First-principles data

crystal & symmetry & system & method & remark & specific surface energy [J m⁻²] \\
\hline
Zr3TiZn4 & P4/mmm & (110) surface plane & r2SCAN & - & 1.88 \\
Na7Sr8Mn8PdH48 & P1 & (1-10) surface & r2SCAN & may be polar & 0.38 \\
Sc2NbCrC3 & C2/m & (001) surface plane & r2SCAN & - & 1.67 \\
RbGd2AgS4 & Cmcm & (001) surface plane & r2SCAN+rVV10 & - & 0.66 \\
antiperovskite Cr3GaN & Pm-3m & (310) surface plane, no spin & PBEsol & - & 2.44 \\
BaS3 & P-421m & (111) surface plane & r2SCAN+rVV10 & - & 0.54 \\
GdNi7O12 & Im-3 & (100) surface plane & r2SCAN & - & 1.60 \\
Sr3FeN3 & P63/m & (11-22) surface & r2SCAN & - & 0.88 \\
CaAl2O4 & Cmcm & (130) surface plane & r2SCAN & - & 0.91 \\
La5Pb2As & Pbam & (120) surface plane & r2SCAN+rVV10 & - & 1.04 \\
Tl2PbZrS4 & C2/c & (40-1) surface plane & r2SCAN & - & 0.27 \\
Ce2(CN2)N2 & P-3m1 & (01-11) surface plane & r2SCAN & - & 0.69 \\